DFT results

Rh2Si (#62), interstitial C neighboring the Rh vacancy, Rh vacancy (4c, nearest neighbour Si at 2.47 Å); LAK + defect scattering theory (remark: not checked against measurements); residual resistivity in the dilute limit (averaged over directions) 63.4 μΩ cm per at.%
SiO2 on Si3N4, Si atom (bonded to 3 O at 1.65 to 1.67 Å and 1 Si at 2.38 Å; 1.4 Å from the defect's centre; 1.6 Å into the amorphous SiO2 from the interface) at an O vacancy (charge 0; 0.4 Å into the amorphous SiO2 from the interface) in a stack; HSE (remark: one small model of the interface); intrinsic-atomic-orbital (IAO) charge of Si (ground state) 1.42 e
a single Ag adatom on monolayer 1T-ZrS2; HSE06+D3(BJ)//r2SCAN+rVV10 (remark: the same calculation in r2SCAN+rVV10 missed its lab check on metal adatoms; the program warned about an electronic state; may depend on the cell and k-mesh); adsorption energy from the free atom (negative if bound) -1.609 eV
Si-Si bond cleavage in SiF3-SiH2F (a cluster model of silicon) by F⁻ in aqueous solution, microsolvated by 3 extra waters, 1 mol/L etchant, associative route; ωB97M-V/C-PCM//B3LYP-D4 (remark: this method missed its lab check); Gibbs energy of the first intermediate relative to the separated reactants (adduct, 25 °C) -45.9 kJ/mol; Gibbs energy of the second transition state relative to the separated reactants (Si-O forms, 25 °C) -34.1 kJ/mol; Gibbs energy of the second intermediate relative to the separated reactants (adduct, 25 °C) -34.1 kJ/mol; Gibbs energy of the third intermediate relative to the separated reactants (with the bond broken and a new group on the center, 25 °C) 4.4 kJ/mol; Gibbs energy of the fourth transition state relative to the separated reactants (2 H transfers, 25 °C) 13.6 kJ/mol; Gibbs energy of the product complex relative to the separated reactants (25 °C) -163.5 kJ/mol
(0001)-oriented β-Si3N4 with 6.0 NH2 and 6.0 NH surface species per nm², band of the Si-N stretch of NH2 bonded to Si (mixed with the motion of the slab's own bonds; 3 modes per cell) at the reacting site after the step N-H* + Hf(MeCp)2Me(OMe) → N-Hf(MeCp)2(OMe)* + CH4, slab model with a cell area of 1.5 nm²; r2SCAN+rVV10 (remark: such values missed their lab check in r2SCAN+rVV10; the product may have lower forms); harmonic wavenumber of the band's lowest mode 836 cm-1; harmonic wavenumber of the band's highest mode 865 cm-1; harmonic wavenumber (as seen by a field normal to the surface) 865 cm-1; harmonic wavenumber (as seen by a field parallel to the surface) 855 cm-1
amorphous phase of In-Ga-Zn-O with 1:4:1 cation stoichiometry, Ga atom (neighbours O at 1.84, 1.88, 1.94 and 1.94 Å; nearest metal Ga at 3.17 Å; 1.95 Å from the defect) at an O vacancy (charge +2; the missing O was bonded to 2 Ga and 2 Zn; nearest metals Ga at 2.0 Å, Zn at 2.4 Å, Ga at 2.8 Å, Zn at 2.9 Å and Zn at 3.3 Å); r2SCAN ΔSCF (remark: not checked against measurements; a learned potential made the glass; without the cell's charged background, about 0.2 eV higher per unit of positive charge); core-level Ga 2p binding-energy shift (relative to its element's mean in the defect-free film) 0.78 eV
*CH2CCHC → *CH2CCC + *H on the Co/Si-terminated CoSi2(110) facet; rev-vdW-DF2 (remark: not checked against measurements); reaction energy (each species adsorbed separately) 0.54 eV
Ru(0001) (clean), band of the antisymmetric Mo-F stretch of F bonded to Mo and Ru (the higher in wavenumber of 2 such; one mode per cell) at the reacting site after the step MoF6 → MoF5* + F*, slab model with a cell area of 1.0 nm²; rev-vdW-DF2 (remark: not checked against measurements; the product may have lower forms); infrared intensity (per cell, field normal to the surface) 0.0 km/mol
SiO2(101) (α-cristobalite, 4.9 single silanols/nm²), band of the bend of OH bonded to Si (mixed with the Si-O stretch of OH bonded to Si; motion of the slab's own bonds; 3 modes per cell) at the reacting site before the step O-H* + Si(nPr)(OMe)3 → O-Si(nPr)(OMe)2* + MeOH, slab model with a cell area of 1.6 nm²; GGA-PBEsol (remark: not checked against measurements); infrared intensity (per cell, field normal to the surface) 29 km/mol
amorphous phase of In-Ga-Zn-O with 3:1:1 cation stoichiometry, O atom (bonded to 3 In and 1 Zn at 1.89 to 2.32 Å), non-defective cell, melt-quench realization 6; HSE06 on r2SCAN geometries (remark: such values missed their lab check; a learned potential made the glass); quadrupole coupling C_Q of ¹⁷O 1.79 MHz
homogeneous gas-phase protolytic reaction between TiH(CH3)Cl2 and H2 producing TiH2(CH3)Cl and HCl; ωB97M-V//ωB97X-D3(BJ) (remark: this method missed its lab check on transition metals' reaction enthalpies); reaction enthalpy at 298 K 188.2 kJ/mol; Gibbs energy of reaction at 100 °C and 1 bar 177.6 kJ/mol; Gibbs energy of reaction at 200 °C and 1 bar 175.0 kJ/mol; Gibbs energy of reaction at 300 °C and 1 bar 172.5 kJ/mol; Gibbs energy of reaction at 400 °C and 1 bar 170.0 kJ/mol
homogeneous gas-phase protolytic reaction between Co(CH2CHCH2)(CO)3 and H2O2 producing Co(OOH)(CO)3 and CH3CHCH2; PW6B95-D3(BJ)//ωB97X-D3(BJ) (remark: the same calculation in ωB97M-V missed its lab check on transition metals' reaction enthalpies); reaction enthalpy at 298 K 10.9 kJ/mol
surface obtained by adding 6.8 HCl units per nm² to clean Si(100) with p(2×2) dimer buckling, recoil ejection of H from the surface, hydrogen at a depth of 1.87 Å from the slab's highest atom, attached through 1 H–Si bond, recoiling perpendicularly outward, 0 K, 1.18 nm² cell; PBEsol on r2SCAN geometries (remark: the same calculation in r2SCAN missed its lab check on differences between elements' cohesive energies); frozen-atom removal energy (to take neutral H far away with every atom frozen) 3.46 eV
hydroxylated α-Al2O3(0001) surface with 15.3 bridging OH groups per nm², Al atom (in C4H13AlN; bonded to 2 H and N, and to 2 O of the surface) of the adsorbed product of the step O-H* + AlH3(NEtMe2) → O-AlH2(NEtMe2)* + H2, at a coverage of 0.73/nm²; r2SCAN on r2SCAN+rVV10 geometries (remark: the product may have lower forms); Bader charge of Al (ground state) 2.36 e; Bader charge of Al (with the core hole, counting its charge) 2.52 e; adsorbate's gain of Bader electrons with the core hole (which overstates the charge transfer) 0.28
(Nd, Al) co-substituted perovskite CaTiO3 (1 Nd on Ca sites and 1 Al on Ti sites per 8 formula units), one quasirandom arrangement, vanishing stress tensor, sp. gr. P1, pseudocubic directions labeled so that a ≤ b ≤ c; GGA-PBEsol (remark: the same calculation in r2SCAN+rVV10 missed its lab check; the perovskite cell's tilts and polarity may come from its cation order; the cell is polar, so this may be a frozen ferroelectric's response); soft-mode frequency along a 59 cm-1; soft-mode frequency along b 59 cm-1; soft-mode frequency along c 115 cm-1; soft-mode share of the ionic permittivity along a 0.25; soft-mode share of the ionic permittivity along b 0.41; soft-mode share of the ionic permittivity along c 0.44
W(110) (clean surface), C atom (bonded to 2 H, C and Zn, and to W of the surface) of intact adsorbed ZnEt2, at a coverage of 0.88/nm²; RPBE ΔSCF on r2SCAN+rVV10 geometries (remark: its lab check passed, but had no case like this; at best metastable, as a reacted form is lower); core-level C 1s binding energy (from the Fermi level, calibrated to one measured line) 283.80 eV
one Re atom on unsupported monolayer hexagonal BN containing a Stone-Wales defect; HSE06+rVV10 on r2SCAN+rVV10 geometries (remark: not checked against measurements); barrier to pass through the sheet from where it lands (from above) 3.11 eV; barrier to pass through the sheet from where it lands (from below) 3.11 eV
H-covered GaN(0001), neutral Ca atom on Ga's site, H on three top atoms in four, 1.05 nm² cell; HSE06-D3(BJ)//r2SCAN+rVV10 (remark: r2SCAN+rVV10 missed its lab check; includes a rearrangement of the surface; its electronic state is in doubt; may include the trapping of the dopant's carrier; other bonds change too; the polar slab has an unscreened field); segregation energy from the fifth atomic layer to the top atomic layer (a covered site) (negative if favourable) -2.36 eV
conversion of adsorbed N2H4 to 2 NH2 adsorbates on acac/Ir(111) at a surface ligand density of 1.9 nm⁻², 1.61 nm² cell, acac: acetylacetonate; harmonic transition-state theory on r2SCAN+rVV10//rev-vdW-DF2 (remark: the same calculation in rev-vdW-DF2 missed its lab check on clean surfaces' barriers; any barrier to entering the layer is left out); log10 of the reaction probability per collision from the gas (300 °C, if the layer doesn't block it) 0.0
AlN, substitutional Mg on the Al site neighboring interstitial H, charge -1, spin 1/2, about Cs symmetry, nucleus: Mg with 4 N at 2.02 to 2.05 Å, part of the defect, 2.32 Å from the atom with the most spin; r2SCAN on HSE06 geometries (remark: this charge is never the stable one); quadrupole coupling eQVzz/h of ²⁵Mg 2.41 MHz; net spin on the atom (in its Voronoi cell) -0.002 electrons
a shorted capacitor of monoclinic (P21/c) ZrO2 (001) between N-ended TiN(111) electrodes, 8 cation planes thick, clamped to the polar phase's lattice, twofold axis a along the polar phase's long axis, rock-salt TiN strained to fit the film, abrupt single-domain model, at the wider of its two interfaces; r2SCAN+rVV10 (remark: not checked against measurements; the film didn't stay uniform, so its phase and any polarization are only the starting ones; an electrode reconstructed; the film reconstructed here); areal density of contacts from the film's O to the electrode's Ti 5.0 per nm²; shortest length of contacts from the film's O to the electrode's Ti 1.84 Å; mean length of contacts from the film's O to the electrode's Ti 1.93 Å; areal density of contacts from the film's Zr to the electrode's N 5.0 per nm²; shortest length of contacts from the film's Zr to the electrode's N 2.20 Å; mean length of contacts from the film's Zr to the electrode's N 2.43 Å
substitutional Ni on the Ti site at the coherent C54 TiSi2(001)/O-terminated α-quartz SiO2(0001) interface, one solute atom in 0.59 nm², cells matched 1:1 at the surfaces, in-plane twist 0.1°, SiO2 strains -2.9% and -3.4%, abc setting ordered shortest to longest; RPBE (remark: the same calculation in r2SCAN missed its lab check; an idealized interface, with no sites tried inside the SiO2; the conductor would break within itself first; the fracture surfaces are metastable; the bare oxygen-rich face may have a lower form); Rice-Wang change in the work of separation per solute atom (negative if embrittling) (solute on the TiSi2 fracture surface) -1.37 eV
ordered Hf0.5Zr0.5O2 (#7), substitutional Al on the Zr site neighboring substitutional Si on the Hf site, polar orthorhombic phase, Hf and Zr in alternate (001) planes, charge 0, spin 1/2, about C1 symmetry, nucleus: Zr with 7 O at 2.03 to 2.33 Å, 3.58 Å from the atom with the most spin; HSE (remark: a lower, rearranged state exists); quadrupole coupling eQVzz/h of ⁹¹Zr -33.5 MHz; field-gradient asymmetry η 0.87; net spin on the atom (in its Voronoi cell) -0.002 electrons; net s spin on the atom (in its PAW sphere) -0.001 electrons; net d spin on the atom (in its PAW sphere) -0.001 electrons
the reaction Pt(CH3)2(CO)2(g) + H2(g) → Pt(s) + 2 CO(g) + 2 CH4(g); r2SCAN+rVV10//rev-vdW-DF2 (remark: this method missed its lab check, putting depositions too far uphill); electronic reaction energy -0.86 eV; reaction free energy with each gas at 1 bar (200 °C) -2.01 eV; reaction free energy with each gas at 1 bar (300 °C) -2.25 eV; reaction free energy with each gas at 1 bar (400 °C) -2.48 eV
elementary step CH3CH2OH* → CH3CH2O* + H* on Mo(110) precovered with 2.3 cyclopentadienyl groups per nm², periodic surface cell of 1.75 square nanometres; optB88-vdW//rev-vdW-DF2 (remark: not checked against measurements); reaction energy (each species adsorbed separately) -1.58 eV
NH3-assisted Si(NHSiH3)2(NH2)-NHSiH3 + H2O reaction (aqueous Si–N cleavage, silicon nitride cluster model), microsolvated by 3 extra waters, 1 mol/L etchant, associative route; PBE0-D3(BJ)/SMD//B3LYP-D4 (remark: this method missed its lab check); Gibbs energy of the third intermediate relative to the separated reactants (adduct, 25 °C) 54.7 kJ/mol; Gibbs energy of the fourth intermediate relative to the separated reactants (adduct, 25 °C) 41.4 kJ/mol; Gibbs energy of the fifth transition state relative to the separated reactants (Si-N breaks, 25 °C) 46.7 kJ/mol; Gibbs energy of the product complex relative to the separated reactants (25 °C) -14.5 kJ/mol
H abstraction from H2O* forming OH* and H* on Rh(211) functionalized with 1.7 acac per nm², 1.78 nm² cell, acac: acetylacetonate; optB88-vdW//rev-vdW-DF2 (remark: the same calculation in rev-vdW-DF2 missed its lab check on clean surfaces' barriers); activation barrier from the adsorbed reactant 0.89 eV; reverse activation barrier from the separately adsorbed products 1.14 eV
monoclinic HfO2 (P21/c), C on O's site next to Mg on Hf's site, charge -1, spin 1/2, on the O site with 3 Hf at a mean 2.08 Å, about C1 symmetry, nucleus: O with 4 Hf at 2.11 to 2.28 Å, 2.54 Å from the atom with the most spin; r2SCAN on HSE06 geometries (remark: this charge is never the stable one); net spin on the atom (in its Voronoi cell) 0.034 electrons
amorphous indium-gallium oxide (1:1 In:Ga), In atom (with a share of the trapped electrons; neighbours O at 2.09, 2.11, 2.40 and 2.40 Å; nearest metal In at 2.80 Å; 2.63 Å from the defect) at interstitial H (charge -1; as a hydroxyl; nearest metals In at 2.5 Å, In at 2.5 Å, In at 2.6 Å, In at 2.8 Å and Ga at 3.0 Å); r2SCAN ΔSCF (remark: not checked against measurements; a learned potential made the glass; metals trap two of the electrons, and in HSE06 such forms are almost never as stable as charge +1; includes a lasting rearrangement of the glass; without the cell's charged background, about 0.2 eV higher per unit of positive charge); core-level In 3d binding-energy shift (relative to its element's mean in the defect-free film) -0.06 eV
MgZnO2 (Pmc21) with Cl on 1.56% of the O sites (6.6×10²⁰ cm⁻³), ordered alloy, periodic array of neutral dopants, site beside 2 Mg and 2 Zn, at the undoped r2SCAN lattice, site symmetry m, no spin-orbit coupling; TASK on r2SCAN geometries (remark: the same calculation in HSE06 missed its lab check; another form is close in energy, and other methods may prefer it); Fermi level above the valence band edge 4.433 eV; rise of the absorption edge 0.660 eV; optical effective mass of the electrons 0.462 m_e; unscreened plasma energy 1.41 eV
SiH3SiH2SiH2 adsorbed on Si-terminated PtSi(011) (axes b < a < c) precovered with 3.8 CH2CHCH2 per nm², periodic surface cell of 1.58 square nanometres; r2SCAN+rVV10//rev-vdW-DF2 (remark: the same calculation in rev-vdW-DF2 missed its lab check on clean surfaces); formation energy (against SiH4(g) and H2(g)) -0.57 eV; change in adsorption energy from the clean surface (positive if weaker) 0.62 eV
AlAs (#216), PKA on the As sublattice, PKA coordinated by 4 Al, 144-atom supercell, 0 K, recoil direction [0.32 -0.48 1], 26° from the direction to a bonded neighbor, impact parameter 1.1 Å with the Al atom 2.2 Å ahead; r2SCAN molecular dynamics; greatest kinetic energy of any other atom (after a recoil of 6.91 eV) 2.3 eV; greatest kinetic energy of any other atom (after a recoil of 8.29 eV) 2.7 eV; greatest kinetic energy of any other atom (after a recoil of 9.95 eV) 3.2 eV; greatest kinetic energy of any other atom (after a recoil of 11.9 eV) 3.9 eV; greatest kinetic energy of any other atom (after a recoil of 14.3 eV) 4.7 eV; greatest kinetic energy of any other atom (after a recoil of 17.2 eV) 5.6 eV